{"formula": "HZO (HfZrO4)", "sg": "Pc", "case": "nearest-neighbor W_Hf–La_Zr pair, polar orthorhombic phase, Hf and Zr in alternate (001) planes, charge 0, spin 1/2, about C1 symmetry, nucleus: Zr with 7 O at 2.03 to 2.26 Å, 3.46 Å from the atom with the most spin", "xc": "r²SCAN on HSE06 geometries", "net spin on the atom (in its Voronoi cell) [electrons]": 0.005}
{"formula": "an extra Ni atom in amorphous ZrO2", "case": "charge +2, mean over cells", "xc": "r2SCAN", "remark": "a learned potential made the glass; an electronic state is unsure", "Bader charge of Ni (at the transition state of migration) [e]": 1.15, "net spin moment (at the transition state of migration) [μB]": 1.3, "distance from Ni to its nearest atom (at the transition state of migration) [Å]": 1.83, "strain energy of the glass (at the transition state of migration) [eV]": 3.89}
{"formula": "Zn2SnO4 (P4122) doped to 3.1×10²¹ cm⁻³ with Ta on the Zn sublattice (12.5% of sites)", "case": "periodic array of neutral dopants, site beside 6 O, at the undoped r2SCAN lattice, site symmetry 1, no spin-orbit coupling", "xc": "r2SCAN", "remark": "not checked against measurements; its carriers are neither clearly free nor bound", "shift on doping of the lowest level into which the valence band edge splits (majority spin) [eV]": -0.244, "spectral weight of the lowest level into which the valence band edge splits (majority spin) [%]": 13, "shift on doping of the second-lowest level into which the valence band edge splits (majority spin) [eV]": -0.122, "spectral weight of the second-lowest level into which the valence band edge splits (majority spin) [%]": 17, "shift on doping of the third-lowest level into which the valence band edge splits (majority spin) [eV]": -0.004, "spectral weight of the third-lowest level into which the valence band edge splits (majority spin) [%]": 28}
{"formula": "Ti substituting for Sc at the coincidence interface of Al3Sc(111) with Ru(0001)", "case": "one solute atom per 0.87 nm², matched at 3:13 surface cells, rotated by 16.1°, Ru strained by 2.7% and 2.7%", "xc": "PBEsol", "remark": "not checked against measurements; an idealized interface, with no sites tried inside the Ru", "segregation energy from a substitutional site in bulk Al3Sc (negative if bound) (most stable site) [eV]": -0.32}
{"formula": "CdTe (F-43m) at a substitutional Sb doping level of 9.0×10²⁰ cm⁻³ (Te-site dopant fraction x = 6.25%)", "case": "periodic array of neutral dopants, at the undoped r2SCAN+rVV10 lattice, no spin-orbit coupling", "xc": "r2SCAN", "remark": "not checked against measurements", "spectral weight kept by the unfolded band (at the Fermi surface) [%]": 64, "share of the band on Sb (at the Fermi surface) [%]": 22, "share of the band on the replaced atom before doping (at the Fermi surface) [%]": 5.2}
{"formula": "wurtzite GaN", "sg": "P63mc", "case": "Fe on Ga's site next to interstitial Be, charge +1, spin 2, about Cs symmetry, nucleus: Be with 3 N at 1.65 to 1.77 Å, 1 Fe at 2.24 Å and 4 Ga at 2.27 to 2.61 Å, part of the defect, 2.24 Å from the atom with the most spin", "xc": "r²SCAN on HSE06 geometries", "isotropic ⁹Be hyperfine coupling a [MHz]": 0.72, "axial ⁹Be hyperfine coupling b (A∥ = a + 2b) [MHz]": -0.77, "quadrupole coupling eQVzz/h of ⁹Be [MHz]": 1.71, "net spin on the atom (in its Voronoi cell) [electrons]": -0.009}
{"formula": "reaction Pt(CH2CHCH2)2* → Pt(CH2CHCH2)* + CH2CHCH2* on Si-terminated PtSi(011) (axes b < a < c) precovered with 5.7 Cl per nm²", "case": "1.58 nm² cell", "xc": "rev-vdW-DF2", "remark": "this method missed its lab check on clean surfaces' barriers; the saddle is mainly another motion than the bond's breaking", "activation barrier from the adsorbed reactant [eV]": 0.42, "energy of the transition state relative to the gas-phase reactant [eV]": -0.24, "energy of the transition state less that on the clean surface, both relative to the gas [eV]": 3.08}
{"formula": "hydroxylated monoclinic HfO2(-111), with 2.3 terminal OH, 2.3 bridging OH and 2.3 H2O per nm²", "case": "O atom (bonded to O and 2 Hf of the surface) of adsorbed atomic O, coverage 0.76 per nm²", "xc": "r²SCAN ΔSCF on r²SCAN+rVV10 geometries", "remark": "not checked against measurements; less sure, as electrons probably drifted into a level that the hole pulls down", "core-level O 1s binding-energy shift (relative to O bonded to 2 H in gaseous H2O) [eV]": -2.86, "final-state (screening) part of the O 1s shift (relative to O bonded to 2 H in gaseous H2O) [eV]": -4.07}
{"formula": "wurtzite-phase ZnO(0001) ALD starting surface with 5.6 bridging hydroxyls (OH) per nm²", "case": "reaction O-H* + Ti(OiPr)4 → O-Ti(OiPr)3* + iPrOH (first ligand exchange), 1.08 nm² cell", "xc": "rev-vdW-DF2//r²SCAN+rVV10", "remark": "not checked against measurements; the polar slab has an unscreened field", "adsorption energy before reaction (negative if bound) [eV]": -2.15, "reaction energy (from the separated reactants to the separated products) [eV]": -1.42, "reaction energy (from the separated reactants to the adsorbed products, before desorption) [eV]": -1.63, "desorption energy of the gaseous product [eV]": 0.21}
{"formula": "TS3 structure on the aqueous-phase pathway for Hf–O scission of Hf(OH)F2-OHf(OH)3 (a molecular model of HfO2) by the HF2⁻ anion", "case": "3 further explicit waters, etchant at 1 mol/L, a path on which the metal first binds the new group; at this point: Hf-O breaks", "xc": "ωB97M-V/SMD//B3LYP-D4", "Hf-O Wiberg bond order (bond to the leaving group)": 0.14, "intrinsic atomic orbital charge on the central Hf [e]": 1.85, "intrinsic atomic orbital charge on the leaving O [e]": -0.85}
{"formula": "InSb (F-43m) at a substitutional Be doping level of 4.5×10²⁰ cm⁻³ (In-site dopant fraction x = 3.12%)", "case": "periodic array of neutral dopants, at the undoped r2SCAN+rVV10 lattice", "xc": "r2SCAN", "remark": "not checked against measurements", "change from spin-orbit coupling in the Fermi level's depth in the band (undoped host with as many holes in rigid bands) [eV]": 0.161}
{"formula": "(La, Ta):HfO2, antipolar orthorhombic Pbca, La/(all cations) = 6.25%, Ta/(all cations) = 6.25%", "case": "clamped to the polar phase's (001) plane at -2% biaxial strain, in its own lowest orientation, one quasi-random Hf28La2Ta2O64 cell", "xc": "r²SCAN+rVV10", "effective coordination number of O": 3.3, "mean bond length of O [Å]": 2.132}
{"formula": "the reaction N2O* → N2* + O* on Rh(111) precovered with 1.9 (EtCp) per nm²", "case": "1.57 nm² cell", "xc": "r²SCAN+rVV10//rev-vdW-DF2", "remark": "the same calculation in rev-vdW-DF2 missed its lab check on clean surfaces' barriers; no saddle was found on the path; the slab's lower magnetic state isn't used; the clean surface's cell may differ in width", "energy of the proposed path's top less that on the clean surface, both relative to the gas [eV]": -0.51}
{"formula": "ScN", "sg": "Fm-3m", "case": "cleavage on the (100) plane, cut between atomic planes 2.25 Å apart, with Sc and N outermost on both sides", "xc": "r2SCAN", "remark": "not checked against measurements", "relaxed work of separation (both faces together, in the 1×1 cell) [J/m²]": 2.70, "rigid work of separation (both faces together, unrelaxed) [J/m²]": 2.76, "peak traction (in rigid separation) [GPa]": 22.0, "opening at the peak traction [Å]": 0.45, "rigid work of separation per broken bond [eV]": 0.87}
{"formula": "antiparallel bilayer of CdI2-type ZnBr2 on SnSe2 in AbC CbA stacking", "case": "sites lettered from the bottom, anions in capitals, strained to a common lattice", "xc": "LDA", "remark": "not checked against measurements", "energy relative to AbC AcB stacking [meV per unit cell]": 58.07, "interlayer spacing between the facing atomic planes [Å]": 3.761, "electrostatic potential step (vacuum above minus below) [mV]": 63.6}
{"formula": "gaseous BiMe", "case": "name: methylbismuth", "xc": "binary-encounter-Bethe (BEB) theory on G0W0 levels//ωB97X-D3(BJ)", "remark": "this method missed its lab check", "peak total electron-impact ionization cross section [Å²]": 8.90}
{"formula": "amorphous indium zinc oxide with an atomic In:Zn ratio of 2:1", "case": "O atom (neighbours In at 2.03 Å (which has 5 O), In at 2.15 Å (6 O), In at 2.18 Å (6 O)), defect-free, quenched sample 5, 1 eV broadening, energy scale calibrated to ZnO's measured peak", "xc": "r²SCAN with half a core hole", "remark": "not checked against measurements; a learned potential made the glass", "peak cross-section of the O K-edge absorption (1st of 4 peaks) [Mb]": 1.08, "peak cross-section of the O K-edge absorption (2nd of 4 peaks) [Mb]": 0.79, "peak cross-section of the O K-edge absorption (3rd of 4 peaks) [Mb]": 0.79, "peak cross-section of the O K-edge absorption (4th of 4 peaks) [Mb]": 0.57}
{"formula": "amorphous indium zinc oxide with an atomic In:Zn ratio of 5:1", "case": "In atom (bonded to 5 O at 2.04 to 2.31 Å), defect-free, quenched sample 7", "xc": "r2SCAN", "remark": "such values missed their lab check, which had only other elements; a learned potential made the glass", "quadrupole coupling C_Q of ¹¹⁵In [MHz]": -266, "field-gradient asymmetry η": 0.62}
{"formula": "uncovered amorphous Al2O3 surface", "case": "ligand transfer O* + Hacnac → O-H* + acnac* (acnac = 4-iminopent-2-en-2-olate), which hands acnac to a top Al atom (originally bonded to 3 O), 1.11 nm² cell", "xc": "rev-vdW-DF2//r²SCAN+rVV10", "remark": "not checked against measurements; one patch of a glass that a learned potential made", "adsorption energy before reaction (negative if bound) [eV]": -1.95, "reaction energy (from the separated reactants to the product) [eV]": -2.23, "reaction energy (from the separated reactants to the product, in the surface's lowest form found) [eV]": -2.38}
{"formula": "tetragonal SrTiO3", "sg": "I4/mcm", "case": "Cd on Ti's site, net spin 0 μB at charge 0 and 1 μB at charge -1", "xc": "HSE06", "remark": "one charge is never the lowest (negative U); depends on the cell's size; may include a distortion of the host itself; from an extrapolated curve; such values missed their lab check", "relaxation energy (charge 0, from the geometry of charge -1) [eV]": 2.68, "relaxation energy (charge -1, from the geometry of charge 0) [eV]": 3.72}
{"formula": "Si-O bond breaking by H2O, with assistance from H3PO4, in the water-solvated Si(OH)3-OSi(OSiH3)3 cluster model of SiO2", "case": "3 further explicit waters, etchant at 1 mol/L, associative path", "xc": "ωB97M-V/C-PCM//B3LYP-D4", "remark": "this method missed its lab check", "Gibbs energy barrier at 25 °C (largest rise from the reactants or any minimum reached first) [kJ/mol]": 63.8, "log10 of the Eyring rate per bond in s⁻¹ (25 °C, 1 mol/L of etchant)": 1.6}
{"formula": "amorphous mixed oxide of indium, gallium and zinc in the atomic proportions 5:1:6", "case": "O atom (bonded to 2 In, 1 Ga and 1 Zn; 3.04 Å from the defect) at interstitial H (charge -1; as a hydroxyl; nearest metals Zn at 2.5 Å, Zn at 2.6 Å, Ga at 2.6 Å, Zn at 2.7 Å and Zn at 3.0 Å)", "xc": "r2SCAN", "remark": "such values missed their lab check; a learned potential made the glass; it may ionize in a larger cell; metals trap two of the electrons, and in HSE06 such forms are almost never as stable as charge +1; includes a lasting rearrangement of the glass", "quadrupole coupling C_Q of ¹⁷O [MHz]": 2.62, "field-gradient asymmetry η": 0.53}
{"formula": "orthorhombic dinickel silicide (Ni2Si)", "sg": "Pnma", "case": "mode I cleavage on (001), Co2Si-type structure, axes b < a < c, cut between atomic planes 0.63 Å apart, with Ni outermost on both sides", "xc": "PBEsol on rescaled r²SCAN geometries", "remark": "not checked against measurements", "relaxed work of separation (both faces together, in the 1×1 cell) [J/m²]": 4.72, "rigid work of separation (both faces together, unrelaxed) [J/m²]": 4.98, "peak traction (in rigid separation, estimated at r2SCAN's peak opening) [GPa]": 32.5}
{"formula": "non-crystalline Y2O3", "case": "one H2 molecule, at one cell's bottleneck, in a ring of 4 Y and 4 O atoms, centred 1.95 Å from the nearest atom of the undisturbed glass, closest contact H to O 1.77 Å", "xc": "PBE0-D3(BJ) on r²SCAN+rVV10 geometries", "remark": "not checked against measurements; a learned potential made the glass; for the intact gas, which may also react with the glass", "barrier to permeation (highest point of the easiest path through the glass, relative to the free gas) [eV]": 0.54, "barrier to diffusion (highest point of the easiest path through the glass, relative to the lowest site) [eV]": 0.56}
{"formula": "SiH4 on Si-terminated tetragonal WSi2(112) with 4.0 N(CH3)2 nm⁻² preadsorbed", "case": "1.24 nm² cell", "xc": "r²SCAN+rVV10//rev-vdW-DF2", "remark": "the same calculation in rev-vdW-DF2 missed its lab check on clean surfaces", "adsorption energy (negative if bound) [eV]": -0.25, "change in adsorption energy from the clean surface (positive if weaker) [eV]": -0.02}
{"formula": "rutile TiO2", "sg": "P42/mnm", "case": "Co on Ti's site", "xc": "DD-RSH-CAM", "remark": "not converged with the cell's size; less sure for a partly filled d or f shell; this method missed its lab check", "transition level above valence band (-2/-3) [eV]": 2.99, "transition level below conduction band (-2/-3) [eV]": 1.13}
{"formula": "amorphous gallium zinc oxide with an atomic Ga:Zn ratio of 1:1", "case": "Zn atom (bonded to 5 O; to 4 O without the defect; 2.38 Å from the defect) at interstitial H (charge -1; as a hydroxyl; nearest metals Zn at 2.4 Å, Zn at 2.5 Å, Ga at 2.6 Å, Ga at 2.8 Å and Zn at 3.0 Å)", "xc": "LAK on r²SCAN geometries", "remark": "such values missed their lab check; a learned potential made the glass; metals trap two of the electrons; includes a lasting rearrangement of the glass", "quadrupole coupling C_Q of ⁶⁷Zn [MHz]": -21.7}
{"formula": "ZnTe (F-43m) at a substitutional Sb doping level of 5.6×10²⁰ cm⁻³ (Te-site dopant fraction x = 3.12%)", "case": "periodic array of neutral dopants, at the undoped r2SCAN+rVV10 lattice, no spin-orbit coupling", "xc": "LAK on r²SCAN geometries", "remark": "not checked against measurements", "energy of the conduction valley at L relative to the band edge (undoped host) [eV]": 0.255, "change on doping in the energy of the conduction valley at L relative to the band edge [eV]": -0.006}
{"formula": "trigonal ditantalum nitride (Ta2N)", "sg": "P-3m1", "case": "freestanding 0.7-nm-thick (01-11)-oriented thin film, 9 atomic layers, both faces Ta-terminated and cut 0.18 Å above the next N layer, 300 K, current along [11-2-3]", "xc": "r2SCAN", "remark": "not checked against measurements", "ballistic conductance per width (Fermi level shifted by -0.2 eV) [G₀/nm]": 4.24, "ballistic conductance per width (Fermi level shifted by -0.1 eV) [G₀/nm]": 4.67, "ballistic conductance per width (Fermi level shifted by +0.1 eV) [G₀/nm]": 4.28, "ballistic conductance per width (Fermi level shifted by +0.2 eV) [G₀/nm]": 4.29}
{"formula": "reactant complex of the gas-phase ligand exchange Ti(N(CH3)2)3Cp + AlCl3 → Ti(N(CH3)2)2CpCl + Al(N(CH3)2)Cl2", "case": "singlet", "xc": "r²SCAN-D4//ωB97X-D3(BJ)", "remark": "not checked against measurements", "enthalpy at 298 K relative to the separated reactants [kJ/mol]": -165.9}
{"formula": "the gas-phase dissociation MgCpPh → MgPh + Cp", "xc": "ωB97M-V//ωB97X-D3(BJ)", "remark": "not checked against measurements", "bond dissociation energy at 0 K [eV]": 3.65}
{"formula": "tetragonal Os2Al3", "sg": "I4/mmm", "case": "freestanding 1.1-nm-thick (110)-oriented thin film, 5 atomic layers, 300 K, current along [1-10]", "xc": "RPBE on rescaled r²SCAN geometries", "remark": "not checked against measurements", "ballistic conductance per width (Fermi level shifted by -0.2 eV) [G₀/nm]": 7.55, "ballistic conductance per width (Fermi level shifted by -0.1 eV) [G₀/nm]": 8.61, "ballistic conductance per width (Fermi level shifted by +0.1 eV) [G₀/nm]": 6.67, "ballistic conductance per width (Fermi level shifted by +0.2 eV) [G₀/nm]": 5.63}